Computed values

According to r²SCAN+rVV10, CaPdBi2 in P4/nmm has an interband ε2 (0.5 eV) of 97, an interband ε2 (0.75 eV) of 71, an interband ε2 (1 eV) of 34, an interband ε2 (1.25 eV) of 23, an interband ε2 (1.5 eV) of 18 and an interband ε2 (2 eV) of 7.8.